Computed values

HSE06 on r²SCAN geometries run on In-Zn-O in the amorphous phase (In:Zn at. ratio 1:2), O atom (bonded to 4 Zn; 3.11 Å from the defect) at interstitial H (charge -1; as H on metal; nearest metals Zn at 1.8 Å, In at 2.0 Å, Zn at 2.8 Å, Zn at 3.0 Å and In at 3.0 Å) (remark: such values missed their lab check; a learned potential made the glass; usually not the lowest form at this charge) finished: quadrupole coupling C_Q of ¹⁷O = -3.42 MHz